Simulation summary

ωB97M-V/SMD//B3LYP-D4 run on Si–N bond-breaking reaction between OH⁻ and Si(NH2)2-NH in the Si3N4 model ring Si(NH2)2NH(SiH2NH)2 under aqueous conditions, 3 added explicit waters, c(etchant) = 1 mol/L, along the associative path (remark: this method missed its lab check; ωB97M-V's Si-N barriers are far below those from measured etch rates) finished: ΔE‡_elec(gas) contribution to ΔG‡ (25 °C) = 27.7 kJ mol⁻¹, continuum solvation contribution to ΔG‡ at 25 °C = -34.8 kJ mol⁻¹, contribution of the zero-point energy change to the free energy of activation at 25 °C = 14.8 kJ mol⁻¹, finite-temperature enthalpy correction to the Gibbs free energy barrier (without ZPVE) at 25 °C = -6.7 kJ mol⁻¹, −TΔS‡ at 25 °C = 68.3 kJ mol⁻¹
optB88-vdW//rev-vdW-DF2 run on Ta(CO)4* → Ta(CO)3* + CO* on Si-terminated TaSi2(10-12) (remark: this method puts whole depositions too far uphill; the surface itself rearranges) finished: ΔE of reaction with adsorbates at infinite separation = -0.53 eV
PW6B95-D3(BJ)//ωB97X-D3(BJ) run on gas-phase reaction Hf(MeCp)2(CH3)2 + Si(NH2)4 → Hf(MeCp)2(CH3)(NH2) + Si(CH3)(NH2)3, second reactant: a molecular model of an amino group; surface modeled: silicon nitride (remark: not checked against measurements) finished: molar reaction enthalpy ΔrH at T = 298 K = -33.3 kJ mol⁻¹
rev-vdW-DF2 run on Al(N(CH3)2)(Me-amd) adsorbed on Al/Co-terminated CoAl(110), Me-amd: N,N'-dimethylacetamidinate finished: C–C bond length in the adsorbate = 1.49 Å
HSE06 ΔSCF on r2SCAN+rVV10 geometries run on hydroxylated monoclinic HfO2(-111), with 2.3 terminal OH and 2.3 bridging OH per nm², surface O atom (bonded to Mo of the adsorbate; accepting an H bond from O; 0.8 Å above the adsorbate-free surface's top heavy atom) beside the adsorbed product of the step O-H* + MoCl5 → O-MoCl4* + HCl, coverage 0.76 per nm² (remark: its lab check passed, but had no case like this; the product may have lower forms) finished: oxygen 1s ionisation energy referred to the adsorbate-free surface's vacuum level after calibration against a single measured line = 536.45 eV, EB(O 1s) − EB(substrate O 1s) = 1.26 eV
HSE06 ΔSCF on r2SCAN+rVV10 geometries run on dried amorphous SiO2, with strained, exposed Si and 1.4 free OH per nm², C atom (bonded to 3 H and C; 0.9 Å above the adsorbate-free surface's top heavy atom) of intact adsorbed iPrOH, coverage 0.69 per nm² (remark: not checked against measurements; one small patch, and a learned potential made the glass; the surface is metastable, as it has a lower form; at best metastable, as a reacted form is lower) finished: core-level C 1s binding-energy shift (relative to C bonded to 3 H and C in gaseous iPrOH) = 0.69 eV
ωB97M-V//ωB97X-D3(BJ) run on gas-phase dissociation Hf(NMe2)2(OH)⁺ → Hf(NMe2)2 + OH⁺ (remark: not checked against measurements) finished: energy change on dissociation at 0 K = 12.78 eV
HSE run on ordered Ge0.25Si0.75 in #115, Sr_Ge defect, atomically ordered alloy (remark: a charge may not be stable; this method missed its lab check) finished: transition level ε(-1/-2) measured from the VBM = 0.81 eV, transition level ε(-1/-2) measured down from the CBM = 0.11 eV
r²SCAN run on interstitial K in amorphous Ga2O3, charge state +1, averaged over the lowest-energy site in each cell (remark: a learned potential made the glass) finished: Bader charge of K = 0.85 e, total magnetic moment = 0 μB
harmonic transition-state theory on RPBE//rev-vdW-DF2 run on the reaction SiH3SiH2* → SiH3* + SiH2* on Si/Ti-terminated C54-TiSi2(131) (axes a < b < c) finished: log10 of the site-normalized backward rate constant in s⁻¹ at unit coverages, 300 °C = 5.2
r2SCAN+rVV10 run on HfBr4 adsorbed on diamond(100)-(2×1) with one H on each dimer atom, molecular adsorbate, areal density 0.99 nm⁻² finished: nearest nonbonded approach of adsorbate Br to surface H = 3.00 Å, largest Br-Hf bond length change upon adsorption = 0.003 Å
r2SCAN+rVV10 run on tetragonal (P42/nmc) HfO2 with Ni on 6.25% of the cation sites and compensating vacancies on 3.12% of the O sites, stress-free, one quasi-random Hf30Ni2O62 cell (remark: the tetragonal cell is distorted, and is tetragonal only on average) finished: average transverse effective charge Z*T of Ni = 2.14 e, average transverse effective charge Z*T of Hf = 5.18 e, average transverse effective charge Z*T of O = -2.58 e
PBEsol + Boltzmann transport with a constant relaxation time run on Hf6CoBi2 in #189, structure optimized with r2SCAN (remark: the same calculation in r2SCAN missed its lab check on Hall coefficients for a constant mean free path; so anisotropic that a polycrystal's value can lie far from the mean) finished: weak-field ordinary Hall coefficient at 295 K with the magnetic field along the a axis = -1.85 ×10⁻¹⁰ m³/C, low-field ordinary Hall coeff. (295 K, B ∥ c, n-type negative) = 29.9 ×10⁻¹⁰ m³/C, ordinary Hall coefficient R0 in the weak-field limit at 295 K, averaged over directions (negative for electron-like carriers) = 8.73 ×10⁻¹⁰ m³/C
HSE06 ΔSCF on r2SCAN+rVV10 geometries run on clean amorphous Al2O3, Si atom (in Cl2Si; bonded to 2 Cl, and to 2 O of the surface) of reacted SiCl4 (split into Cl2Si (on O) and 2 × Cl (on Al)), adsorption density 0.90 nm⁻² (remark: its lab check passed, but had no case like this; one small patch, and a learned potential made the glass; other products may be lower) finished: silicon 2p3/2 ionisation energy referred to the adsorbate-free surface's vacuum level after calibration against a single measured line = 109.79 eV
dielectric-dependent range-separated hybrid r2SCAN run on Pd adatom on free-standing monolayer 2H-WSe2 (remark: such values missed their lab check) finished: transition level ε(+1/0) measured from the VBM = -0.03 eV, transition level ε(+1/0) measured down from the CBM = 2.61 eV, ε(+1/0) − E_vac = -5.80 eV
scalar-relativistic r2SCAN run on Al + S system (two neutral atoms in free space), lowest electronic state identified finished: highest occupied molecular orbital energy at a separation of 0.4 Å = -6.59 eV, highest occupied molecular orbital energy at a separation of 0.45 Å = -3.90 eV, highest occupied molecular orbital energy at a separation of 0.5 Å = -4.91 eV, highest occupied molecular orbital energy at a separation of 0.6 Å = -4.61 eV, highest occupied molecular orbital energy at a separation of 0.7 Å = -4.15 eV, highest occupied molecular orbital energy at a separation of 0.8 Å = -3.76 eV